Th7Ir3 (P63mc): theory against experiment

Band gap: calculated: r2SCAN meta-GGA 0.00 eV | lab: 0 eV (D10_2, a metal, no gap)